{"compound": "hydroxylated α-Al2O3(0001), with 15.3 bridging OH per nm²", "system": "reaction O-AlBr2* + H2O → O-AlBr(OH)* + HBr (co-reactant's ligand exchange; following O-H* + AlBr3 → O-AlBr2* + HBr; the grafted Al is bonded to one O and two OH of the surface), 1.37 nm² cell", "method": "rev-vdW-DF2//r2SCAN+rVV10", "remark": "not checked against measurements; other bonds change too", "ΔE_rxn from the separated reactants to the separated products [eV]": 0.19, "reaction energy excluding product desorption (separated reactants to adsorbed products) [eV]": -0.45, "energy needed to release the adsorbed product into the gas phase [eV]": 0.64}
{"compound": "wurtzite GaN", "space_group": "P63mc", "system": "Ca on Ga's site next to a vacancy of N, in its lowest form at each charge", "method": "r²SCAN", "remark": "not checked against measurements", "trace of the relaxation volume tensor for q = +2, EF at the VBM [Å³]": 14.8, "relaxation volume in charge state +2 with the Fermi level at the conduction band minimum [Å³]": 26.2, "strain derivative of the defect formation energy, dE_f/dε, for biaxial tension in the (001) plane, q = +2, EF at the VBM [meV/%]": -370, "strain sensitivity of the defect formation energy under [100] uniaxial tensile stress, signed minimum over orientations (q = +2, Fermi level at VBM) [meV/%]": -130, "maximum strain derivative of the defect formation energy over orientations, uniaxial tension along [100], charge state +2, Fermi level at the VBM [meV/%]": -122}
{"compound": "an intermediate of the gas-phase ligand exchange Ta(CH3)Cl4 + Al(CH3)3 → Ta(CH3)2Cl3 + Al(CH3)2Cl", "system": "singlet, with both the old and the new bonds", "method": "r2SCAN-D4//ωB97X-D3(BJ)", "remark": "not checked against measurements", "enthalpy change from the free reactants at 298 K [kJ/mol]": -53.5}
{"compound": "a single Ag adatom on Rh(110)", "method": "transition-state theory on RPBE with PBEsol's prefactor", "remark": "the same calculation in r2SCAN+rVV10 missed its lab check on barriers", "single-path hopping rate in the second most favorable direction at 25 °C [s⁻¹]": 1.1, "single-path hopping rate in the second most favorable direction at 100 °C [s⁻¹]": 340, "single-path hopping rate in the second most favorable direction at 250 °C [s⁻¹]": 240000, "single-path hopping rate in the second most favorable direction at 400 °C [s⁻¹]": 9e+06}
{"compound": "4-atom Nb cluster supported on H-covered Ru(0001) (one full layer of H, all in fcc hollows)", "method": "r2SCAN+rVV10", "remark": "this method missed its lab check; reactions weren't searched for, so a lower one may exist", "energy of the surface-bond-breaking configuration relative to the lowest-energy intact configuration [eV]": -4.77}
{"compound": "excess chlorine atom in a-Ti42C17N41", "system": "in one cell, at the highest saddle of the easiest endless path, with nearby atoms Ti 2.21, Ti 2.30, Ti 2.33, C 2.36 Å away", "method": "r²SCAN", "remark": "a learned potential made the glass; no mode is imaginary here, as the unstable one also moves the host", "chlorine vibrational wavenumber in the fixed host (lowest of three modes) [cm⁻¹]": 186, "ν2 of Cl (fixed host, ν1 ≤ ν2 ≤ ν3) [cm⁻¹]": 348, "ω_max of the three Cl vibrational modes in the frozen-host approximation [cm⁻¹]": 457}
{"compound": "O diffusion along the Σ19 (116)[1-10] symmetric tilt grain boundary in bcc W", "method": "r²SCAN", "remark": "this method missed its lab check", "energy of O in the substitutional position above its ground-state configuration there [eV]": 0.96, "relative stability of the O interstitial (energy above the lowest-energy O state there) [eV]": 0.00}
{"compound": "IrSi", "space_group": "Pnma", "system": "vacancy-mediated migration of lithium, substitutional on the Si site, paired with a Si vacancy, b < a < c setting", "method": "PBEsol on r2SCAN geometries", "remark": "not checked against measurements", "solute–vacancy binding energy (positive = attractive) [eV]": 0.10}